{"formula": "LuBi15Nb16O64", "sg": "P1", "xc": "r²SCAN", "volumetric mass density [g/cm3]": 7.38, "energy relative to competing phases [meV atom⁻¹]": 14, "crystal binding energy relative to isolated atoms [eV per atom]": 5.73}
{"formula": "NdBi", "sg": "Fm-3m", "xc": "r²SCAN+rVV10", "volumetric mass density [g/cm3]": 8.66, "energy relative to competing phases [meV atom⁻¹]": -241, "DOS(E_F) [per eV per atom]": 0.12}
{"formula": "Ta₈N₁₁F", "sg": "Pm", "case": "spin-paired calculation", "xc": "r²SCAN", "volumetric mass density [g/cm3]": 13.35, "crystal binding energy relative to isolated atoms [eV per atom]": 7.22, "DOS(E_F) [per eV per atom]": 0.111}
{"formula": "Mo₂OsB₂", "sg": "Pnnm", "xc": "r²SCAN", "volumetric mass density [g/cm3]": 12.08, "energy relative to competing phases [meV atom⁻¹]": 49, "crystal binding energy relative to isolated atoms [eV per atom]": 6.69, "DOS(E_F) [per eV per atom]": 0.56}
{"formula": "Ce₄Sn₃O₄", "sg": "Amm2", "xc": "r²SCAN", "volumetric mass density [g/cm3]": 6.63, "energy relative to competing phases [meV atom⁻¹]": 40, "crystal binding energy relative to isolated atoms [eV per atom]": 5.84, "DOS(E_F) [per eV per atom]": 0.51}
{"formula": "Hf₃Re", "sg": "Immm", "xc": "r²SCAN", "volumetric mass density [g/cm3]": 15.05, "energy relative to competing phases [meV atom⁻¹]": -20, "crystal binding energy relative to isolated atoms [eV per atom]": 6.90, "DOS(E_F) [per eV per atom]": 0.57}
{"formula": "TmPd₆Bi", "sg": "P4/mmm", "xc": "r²SCAN", "volumetric mass density [g/cm3]": 12.45, "energy relative to competing phases [meV atom⁻¹]": -1, "DOS(E_F) [per eV per atom]": 0.22}
{"formula": "Ga₃₂SiBi₁₆P₁₅", "sg": "P4̄", "case": "spin-paired calculation", "xc": "r²SCAN+rVV10", "volumetric mass density [g/cm3]": 6.28, "crystal binding energy relative to isolated atoms [eV per atom]": 3.24, "DOS(E_F) [per eV per atom]": 0.124}
{"formula": "Cu₁₄ZnIn", "sg": "P4/mmm", "xc": "r²SCAN", "volumetric mass density [g/cm3]": 9.13, "energy relative to competing phases [meV atom⁻¹]": 25, "crystal binding energy relative to isolated atoms [eV per atom]": 3.65, "DOS(E_F) [per eV per atom]": 0.29}
{"formula": "U2RhGa3", "sg": "Cm", "xc": "r²SCAN", "volumetric mass density [g/cm3]": 11.05, "energy relative to competing phases [meV atom⁻¹]": 57, "crystal binding energy relative to isolated atoms [eV per atom]": 4.63, "DOS(E_F) [per eV per atom]": 0.90}
{"formula": "CsYI4", "sg": "C2/c", "xc": "r²SCAN+rVV10", "volumetric mass density [g/cm3]": 3.52, "energy relative to competing phases [meV atom⁻¹]": 67, "crystal binding energy relative to isolated atoms [eV per atom]": 3.44}
{"formula": "Ta₁₆Ru₄₈Be", "sg": "P3m1", "case": "spin-paired calculation", "xc": "r²SCAN", "volumetric mass density [g/cm3]": 13.61, "crystal binding energy relative to isolated atoms [eV per atom]": 6.59, "DOS(E_F) [per eV per atom]": 0.935}